DFT results

According to r²SCAN+SOC, Si(In) in hexagonal Mg2Ni3In3 (P63/mcm) (1 of 12 replaced) has a density of states within about 0.4 eV of the Fermi level of 0.370 states/eV per atom.
According to r²SCAN+D3(BJ)-ATM, the (100) face of orthorhombic IrIn3 (Pnma) (11.2 Å thin film) has a density of states within about 0.4 eV of the Fermi level of 0.446 states/eV per atom.
According to vdW-DF, monoclinic Hf3Ti5Co4Au4 (Cm) has a density of states within about 0.4 eV of the Fermi level of 0.806 states/eV per atom.
According to LDA+SOC, Ga(Pt) (site 1 of 3) in tetragonal Pt5Ni4Cu (P4/mmm) (with 20% gallium) has a density of states within about 0.4 eV of the Fermi level of 1.185 states/eV per atom, a net spin moment of the cell of 1.714 μB, a largest spin moment on one atom of 0.493 μB and a largest orbital moment on one atom, in size of 0.039 μB.
According to HISS, a freestanding sheet of Ti2MnTe6 has a density of states within about 0.4 eV of the Fermi level of 0.206 states/eV per atom, a spin polarisation near the Fermi level of 49.40 % and a largest spin moment on one atom of 4.309 μB.
At the DFT (PBEsol) level, Cu(Hg) in orthorhombic CdHgOSe (Pca21) (1 of 8 replaced) shows a density of states within about 0.4 eV of the Fermi level of 0.264 states/eV per atom, a spin polarisation near the Fermi level of -7.67 %, a net spin moment of the cell of 0.780 μB and a largest spin moment on one atom of 0.247 μB.
At the r2SCAN meta-GGA level, a neutral Sn vacancy (site 4 of 6) in Sn3Ge3Si (Cm) (42-atom cell) (remark: doubtful) shows a density of states within about 0.4 eV of the Fermi level of 0.165 states/eV per atom.
At the r²SCAN+rVV10 level, V(Mg)^{0} in orthorhombic MgPtAl (Pnma) (24-atom supercell) shows a density of states within about 0.4 eV of the Fermi level of 0.346 states/eV per atom.
According to r²SCAN-L, W2SiN (P2) has a density of states within about 0.4 eV of the Fermi level of 0.405 states/eV per atom.
According to DFT (PBEsol), V(C)^{0} (site 2 of 2) in monoclinic Zr8C3N4 (C2/m) (30-atom supercell) has a density of states within about 0.4 eV of the Fermi level of 0.300 states/eV per atom.
According to r²SCAN+SOC, trigonal Zr3CuAl3Si2 (P31m) (remark: doubtful: the average over energy may be far from the value at the Fermi level itself, and can even change the other way) has a density of states within about 0.4 eV of the Fermi level of 0.355 states/eV per atom.
According to DFT-LDA, rhombohedral Pt4BiSb3As4 (R3) has a density of states within about 0.4 eV of the Fermi level of 0.148 states/eV per atom and an energy of mixing from PtSbAs and PtBiAs in the P213 structure of 5.405 meV/atom.
At the HSE06 hybrid DFT level, Hf4P5 (I4/m) shows a density of states within about 0.4 eV of the Fermi level of 0.199 states/eV per atom.
At the DFT (PBEsol) level, tetragonal ordered W0.75Mo0.25Si2 (P4/mmm) shows a density of states within about 0.4 eV of the Fermi level of 0.130 states/eV per atom.
According to HISS, V(As)^{0} (site 2 of 3) in rhombohedral Ga4AlN2As3 (R3m) (30-atom supercell) has a density of states within about 0.4 eV of the Fermi level of 0.091 states/eV per atom.
According to HSE06 hybrid DFT, Al(Si) (next to 3 Ge, 2 Si and 5 W) in orthorhombic ordered WGe0.75Si1.25 (Amm2) (with 5% aluminum) has a density of states within about 0.4 eV of the Fermi level of 0.131 states/eV per atom.